Computed values

We ran hybrid DFT (HSE06) on the Ca-O pair ($\mathrm{Ca_{Al}}$–$\mathrm{O_{N}}$) in wurtzite aluminum nitride (charge +1, spin 1/2, about C1 symmetry, nucleus: Ca with 4 N at 2.16 to 2.86 Å and 1 O at 2.20 Å, part of the defect, 2.22 Å from the atom with the most spin) (remark: the isotropic part lacks core polarization) and found that its A$_{iso}$(⁴³Ca) is -24.5 MHz and its anisotropic ⁴³Ca hyperfine constant b (A∥ = a + 2b) is -7.26 MHz. We ran RPBE//rev-vdW-DF2 on the reaction Ru(Me-amd)2(CO)2* → Ru(CH3NC(CH3)NCH2)(Me-amd)(CO)2* + H* on Ru(0001) precovered with 23.9 B per nm² (1.59 nm² cell, Me-amd: N,N'-dimethylacetamidinate) (remark: the surface itself rearranges; the saddle has no imaginary mode on a rigid slab; the search may have missed a lower arrangement of the layer) and found that its activation energy from the adsorbed reactant is 1.00 eV. We ran ωB97M-V/SMD//B3LYP-D4 on SiF$_3$-CH$_2$SiH$_3$ (SiC or SiCO model cluster), Si-C bond cleavage by two HF in water (microsolvated by 3 additional H2O, c(preassociated etchant) = 1 mol/L, associative path) (remark: this method missed its lab check; the change with temperature is unreliable) and found that its ΔG‡(80 °C, largest rise from reactants or any earlier minimum) is 150.7 kJ mol⁻¹ and its log10 of the per-bond transition state theory rate in s⁻¹ at 80 °C with 1 M preformed etchant complex is -9.4. We ran DFT (r2SCAN) on the Fe-Sn pair ($\mathrm{Fe_{Ga}}$–$\mathrm{Sn_{Ga}}$) in hexagonal gallium nitride (lowest-energy configuration for each charge state) (remark: not checked against measurements) and found that its lowest diagonal component of the elastic dipole tensor in its principal axes, for charge state +1 and a Fermi level at the valence band edge (positive if it swells the crystal) is 7.2 eV, its second-largest principal value of the elastic dipole tensor P$_{ij}$ at q = +1 with the Fermi level at the valence band edge (positive sign for expansion) is 11.1 eV and its maximum principal elastic dipole, charge +1, E$_F$ − E$_{VBM}$ = 0 (positive for expansion) is 11.1 eV.